First-principles data

At the DFT (PBEsol) level, Mn2Fe4Al3Sn3 (Imm2) shows a magnetization M of 0.94 μ_B/atom.
At the r2SCAN+rVV10 level, CsAuMnTe<sub>2</sub> (Cmme) (on the lattice of CsAuHgTe2) shows a magnetization M of 1.00 μ_B/atom.
According to TASK, SrMnSn (P4/nmm) (remark: not the ground state) has a magnetization M of 1.61 μ_B/atom.
According to optB88-vdW, CrC (Fm-3m) (+1.6% biaxial strain in the (110) plane) has a magnetization M of 0.75 μ_B/atom.